Simulation summary

Q: What does r²SCAN give for an additional indium atom in an a-C:H matrix with 36 atomic percent hydrogen (charge +1, mean over cells) (remark: the glass is a bond-switching model)?
A: The Bader charge of In (at the start of migration) is 0.72 e, the net spin moment (at the start of migration) is 0 μB, the distance from In to its nearest atom (at the start of migration) is 2.61 Å and the strain energy of the glass (at the start of migration) is 0.11 eV.

Q: What does scalar-relativistic ωB97M-V give for an isolated neutral Sr–Rh atom pair (lowest electronic state found, head-on collision, by centre-of-mass energy) (remark: not checked against measurements)?
A: The distance of closest approach (at 1 eV) is 1.811 Å, the distance of closest approach (at 3 eV) is 1.719 Å, the distance of closest approach (at 10 eV) is 1.562 Å, the distance of closest approach (at 30 eV) is 1.369 Å, the distance of closest approach (at 100 eV) is 1.127 Å and the distance of closest approach (at 300 eV) is 0.907 Å.

Task: estimate the RPBE result for an ordered alloy with magnesium at a site fraction x = 1/8 on the gallium sublattice of GaAs (gallium monoarsenide) [F-43m, #216] (neutral Ga7MgAs8 cell of symmetry F-43m, in tension along [111], other stresses relaxed).
Answer: true tensile stress (at 12.9% tensile strain) 8.29 GPa, true tensile stress (at 13.3% tensile strain) 8.35 GPa, true tensile stress (at 13.8% tensile strain) 8.31 GPa, true tensile stress (at 14.4% tensile strain) 8.16 GPa and true tensile stress (at 15% tensile strain) 7.77 GPa

Q: What does ωB97M-V/C-PCM//B3LYP-D4 give for the aqueous cleavage of the In-N bond of In(OH)F(H2O)-NHIn(OH)2(H2O) (a cluster model of InN) by acid hydrolysis with H3O⁺ (3 further explicit waters, etchant at 1 mol/L, hydrolysis) (remark: this method missed its lab check; includes the metal's uptake of water; the metal may hold too few waters; forms with a further bridge, which can be much lower, were left out)?
A: The Gibbs energy of the reactant complex relative to the separated reactants (25 °C) is -85.0 kJ/mol, the Gibbs energy of the transition state relative to the separated reactants (In-N breaks and 2 H transfers, 25 °C) is -4.0 kJ/mol and the Gibbs energy of the product complex relative to the separated reactants (25 °C) is -60.7 kJ/mol.

Task: estimate the ωB97X-D3(BJ) result for gaseous CH2NMe2⁺ (singlet, cation of: dimethylaminomethyl radical).
Answer: zero-point energy 3.036 eV

Q: What does HISS give for interstitial H in amorphous In-Zn oxide (In:Zn = 1:3) (mean over sites, Fermi level at the conduction band minimum, against ½H2) (remark: a learned potential made the glass; not checked against measurements)?
A: The formation energy (charge +1) is -0.51 eV.

Q: What does r²SCAN+rVV10 give for the reaction Hf(OtBu)4 → C16H35HfO4* + H* (by C-H scission; Hf(OtBu)4 = tetrakis(tert-butoxo)hafnium) at a full inhibitor layer of acetic acid (bound by AcOH → C2H3O2* + ½ H2; 6.7 per nm²), less one molecule per cell, on bare Cu(111) surface (1.48 nm² cell) (remark: the inhibitors move aside, over an unknown barrier)?
A: The Bader charge of the reacting Cu atom at the transition state is 0.18 e, the Bader charge of the reacting C atom at the transition state is -0.20 e and the Bader charge of the reacting H atom at the transition state is -0.12 e.

Q: What does LAK + Landauer transport give for substitutional Cu on the Al site at the Σ5(310)[001] symmetric tilt grain boundary of CsCl-type NiAl (3.86 solute atoms per nm²) (remark: the same calculation in r2SCAN missed its lab check on pure metals' clean boundaries; may not be converged)?
A: The specific resistance added to the clean boundary's is -0.037 fΩ m², the specific resistance is 0.558 fΩ m², the mean electron reflection probability is 35.8 % and the Landauer conductance per area is 0.6409 ×10¹⁵ S/m².

Task: estimate the r²SCAN+rVV10//rev-vdW-DF2 result for the reaction 1/2 [NiCl2]2(g) + 3/4 Si2H6(g) → NiSi(s) + 1/2 SiCl4(g) + 9/4 H2(g) (remark: this method missed its lab check, putting depositions too far uphill).
Answer: electronic reaction energy -3.42 eV, reaction free energy with each gas at 1 bar (200 °C) -3.94 eV, reaction free energy with each gas at 1 bar (300 °C) -4.03 eV and reaction free energy with each gas at 1 bar (400 °C) -4.13 eV

Q: What does r²SCAN give for an O atom (neighbours Ga at 1.91 Å (which has 4 O), Ga at 1.91 Å (4 O), Ga at 1.94 Å (5 O); 2.4 Å from the defect) at an O vacancy holding two H (charge +1; as two H on metals; the missing O was bonded to 1 In and 2 Ga; nearest metals Ga at 1.8 Å, In at 2.4 Å, In at 3.1 Å, Ga at 3.3 Å and Ga at 3.4 Å) in a-In-Ga-O (cation ratio In:Ga = 1:2) (remark: a learned potential made the glass; this form is never the stable one in HSE06)?
A: The isotropic ¹⁷O hyperfine coupling is -27.7 MHz, the principal ¹⁷O hyperfine value (smallest in size) is -21.0 MHz, the principal ¹⁷O hyperfine value (middle in size) is -21.3 MHz and the principal ¹⁷O hyperfine value (largest in size) is -40.8 MHz.

Task: estimate the a mean-field microkinetic model on rev-vdW-DF2 (worse than guessing on published processes) result for thermal ALD of Al3Ti on Al-terminated Al3Ti(110) using TiBr4 and then AlH(CH3)2 (doses: 10 Pa for 2 s then 100 Pa for 10 s, with 5 s purges) (remark: this model missed its lab check; saturation is unsure, as dense layers rebuild the surface; the cycles deposit an excess of the co-reactant's metal, off the film's composition, with solid C favoured; the co-reactant alone keeps depositing its own metal; the outcome rests on a by-product's vapour pressure, which is very unsure).
Answer: net Al growth per cycle (200 °C) 14000 atoms/nm² and net Ti growth per cycle (200 °C) 2.4 atoms/nm²

Q: What does ωB97M-V//ωB97X-D3(BJ) give for the gas-phase dissociative ionization e⁻ + AlH(NEtMe) → Al(NEtMe) + H⁺ + 2 e⁻ (remark: not checked against measurements)?
A: The thermochemical threshold energy at 0 K is 15.06 eV.